Q: What does DFT (PBE) give for Ag5InSn2 in Pmm2, no. 25?
A: The maximum distance from In to its first-shell neighbors is 3.282 Å.

Q: What does DFT (PBEsol) give for ordered In0.6Ga0.4N in Cm, no. 8 (uniaxially strained by +1.5% along [010])?
A: The maximum distance from In to its first-shell neighbors is 2.176 Å and the average strain perpendicular to the loading direction is -0.437 %.

Task: estimate the DFT (PBEsol) result for Ag3In4Sn in Pm, no. 6 (uniaxially strained by +2% along [001]).
Answer: maximum distance from In to its first-shell neighbors 3.759 Å and average strain perpendicular to the loading direction -0.599 %

Task: estimate the DFT (PBEsol) result for ordered ScIn0.5Ga0.5S3 in Cm, no. 8 ((001) biaxial strain, ε = -2%).
Answer: maximum distance from In to its first-shell neighbors 2.794 Å and (001) out-of-plane strain 1.699 %

Q: What does r2SCAN meta-GGA give for In5AlAs6 in Cm, no. 8 (uniaxially strained by +1.5% along [100])?
A: The maximum distance from In to its first-shell neighbors is 2.688 Å and the average strain perpendicular to the loading direction is -0.381 %.

Q: What does DFT (PBEsol) give for CuInW2O8 in C2/c, no. 15 ((100) biaxial strain, ε = +1.2%)?
A: The maximum distance from In to its first-shell neighbors is 2.240 Å and the (100) out-of-plane strain is -1.234 %.

Task: estimate the DFT (PBE) result for ordered In0.2Ga0.6Al0.2Sb in Imm2, no. 44 ((001) biaxial strain, ε = -1.2%).
Answer: maximum distance from In to its first-shell neighbors 2.824 Å and (001) out-of-plane strain 1.101 %

Task: estimate the DFT (PBEsol) result for InSnO3Br in Pmmm (+2.4% biaxial strain in the (001) plane).
Answer: maximum distance from In to its first-shell neighbors 1.999 Å and (001) out-of-plane strain -0.627 %